* Ruddlesden-Popper Ca3Hf2O7, stress-free, space group Cmc21, the ideal Ruddlesden-Popper cell's axes a ≤ b: DFT (PBEsol) (remark: not checked against measurements) mean polar off-centring of hafnium along the a axis 0.039 angstrom, avg. Hf polar shift ∥ b 0.039 angstrom, mean Hf polar displacement ⟨u_c⟩ 0.000 angstrom, P_ion (formal charges) 14.4 μC/cm2